a (20-21)-oriented Cu₄Hf₃Ge₂ surface (space group #189) was studied in DFT-r2SCAN, where its surface energy per unit area equals 2.0 J/m².

Within r²SCAN+rVV10, Gd₂Na₂Sb₂Se₉ (space group #12) is found to have a heat of formation of -1.1 eV/atom.

Within DFT-HSE06, Sr11Cd6Sb12 (space group C2/m) is found to have a computed min. direct gap of 0.83 eV and a computed E_gap with SO coupling of 0.66 eV.

a (010)-oriented ZrSc₄N₅ surface (space group #71) was studied in DFT-r2SCAN (remark: on (010), nearest to N and Sc), where its r2SCAN E_act for NH₃_ads dissociation equals 0.60 eV, its r2SCAN dissociative adsorption energy of NH₃ (adjacent fragments) equals -0.30 eV and its r2SCAN transition-state energy for NH₃ dissociation equals -0.07 eV.